Computed values

At the MACE-MPA-0 (machine-learned potential) level, ordered Cd<sub>0.625</sub>Zn<sub>0.375</sub>Se<sub>0.5</sub>Te<sub>0.5</sub> (space group R3m) shows a Voigt–Reuss–Hill shear modulus of 14.71 GPa, a VRH-averaged elastic modulus E of 39.40 GPa, a single-crystal elastic constant C11 of 63.62 GPa, a single-crystal elastic constant C12 of 30.87 GPa, a single-crystal elastic constant C13 of 25.96 GPa and a single-crystal elastic constant C33 of 74.73 GPa.